Calculated properties

Compound, Symmetry, Method, E − E(NiAs-type) [meV atom⁻¹]
vanadium monophosphide (VP), I41md, DFT-r2SCAN, -0.450